Simulation summary

Formula, Symmetry, Theory, Result
Br8Cs3GeTl3, R-3m, r2SCAN+rVV10, average volume per atom 42.0 Å³/atom
FeO7SbYb2, Imma, r2SCAN+U, enthalpy of formation -2.60 eV atom⁻¹